Computed values

| crystal | space group | experiment | functional | remark | result |
|---|---|---|---|---|---|
| Hf₅S₈ | R-3m, #166 | - | r²SCAN | - | formation energy -1.78 eV per atom |
| NaNb₆O₅(BO₃)₂ | P-3m1, #164 | - | r²SCAN | - | magnetization M 0.00 μB per atom |
| Zr₆VBr₁₁(0 0 1) surface | P-1, #2 | - | r2SCAN+rVV10 | - | surface energy 0.19 J m⁻² |
| Pr₄O₅ | I4/m, #87 | - | r²SCAN | - | shear modulus μ 55 GPa; Young's modulus of elasticity 144 GPa |
| KCrP | P4/nmm | - | r2SCAN+rVV10 | the magnetic order is undecided | magnetization M 0.86 μB per atom |
| HfTa₅O₈(PO₄)₂(P₂O₇)F₃ | P-1, #2 | - | r2SCAN+rVV10 | - | mass density 5.21 g/cc; energy relative to competing phases 61 meV per atom; cohesive energy 6.59 eV per atom |
| K₂Nb₅O₉ | P4/mmm, #123 | - | r²SCAN | - | V/N 12.9 Å^3/atom |
| BiSc₄IrSb₄I₃₀ | P1, #1 | - | r2SCAN+rVV10 | - | formation energy -0.78 eV per atom |
| niobium(V) oxide | P4₁2₁2, #92 | Nb2O5 (phase not stated): band gap = 3.4 eV (approximate) | HSE | - | computed E_gap 3.62 eV |
| GdAg₁₁GaAs₃Se₁₆ | Cm, #8 | - | r²SCAN | the magnetic order is undecided | magnetization M 0.22 μB per atom |
| Ca₇TiN₆ | Ibam, #72 | - | r²SCAN | - | magnetization M 0.00 μB per atom |
| skippenite (Bi2TeSe2) | R-3m | - | r²SCAN | - | magnetization M 0.00 μB per atom |